Crystal, Symmetry, Case, experiment, Theory, Result
MnIr2, Cmmm, +2.4% uniaxial strain along [010], -, PBEsol, volume 13 Å³/atom
B2Al4P3As3, "P3m1, No. 156", -, -, HSE06, calculated band gap 1.1 eV
CaYIr2Ga, Imm2, +4.5% shear strain between [001] and [100], -, PBEsol, lowest optical phonon at the zone centre (negative if imaginary) 87.87 cm⁻¹
SiGe, "P4322, No. 95", -1.2% uniaxial strain along [001], -, Tersoff (force field), volume 21 Å³/atom
ScPdIn2, P4/mmm, -, -, PBEsol, bulk modulus 96 GPa
NaBeSb, "P63/mmc, No. 194", -, -, LDA, calculated band gap 0.8 eV
CaAlIn, "I4/mmm, No. 139", -, -, PBEsol, formation energy -0.3 eV/atom
ZrMo3S6Te2, "P3m1, No. 156", -, -, rVV10, magnetic moment 0.0 μB/atom
HfZr2Pt3Ni3Zn3, "Imm2, No. 44", -, -, PET-OMat-S (machine-learned potential), volume 16 Å³/atom
Y3Bi5O4, "C2, No. 5", -, -, r2SCAN, lowest optical phonon at the zone centre (negative if imaginary) -121.9 cm⁻¹
Si, "C2/m, No. 12", +1.5% biaxial strain in the (001) plane, -, PBEsol, "energy relative to the unstrained cell 4.489 meV/atom; mean in-plane stress, positive in tension 2.270 GPa"
ZrSi2, "P21/m, No. 11", -, "ZrSi2 (Cmcm): band gap = 0 eV (metallic, no gap)", PBEsol, calculated band gap 0.0 eV